DFT results

model SiOCH: methylated a-SiO₂, 2.8 Si-CH₃ nm⁻², 1.4 OH nm⁻², reaction [C2H3O2]* + Ru(acac)3 → acac* + [C2H3O2]Ru(acac)2 (Ru(acac)3 = tris(acetylacetonato)ruthenium) at a full inhibitor layer of acetic acid (bound by AcOH + OH* → C2H3O2* + H2O; 0.7 per nm²), 1.45 nm² cell; r2SCAN+rVV10 (remark: not checked against measurements; one patch of a glass that a learned potential made; the by-product is still bonded; the slab may have a lower form); reaction energy ΔEr from isolated reactants to the intermediate before by-product release 0.44 eV
gadolinium- and silicon-doped Pca2_1 ZrO₂ with the two dopants on 12.5% and 6.25% of the cation sites respectively and 3.12% of the O sites vacant for charge compensation, stress-free, one quasi-random Zr26Gd4Si2O62 cell, single domain, axis 1 the long one and 3 along the polarization as counted from fluorite; r2SCAN+rVV10 (remark: not checked against measurements; the polar phase is strongly distorted); C11 290 GPa; C22 355 GPa; C33 342 GPa; C23 119 GPa; C13 103 GPa; C12 122 GPa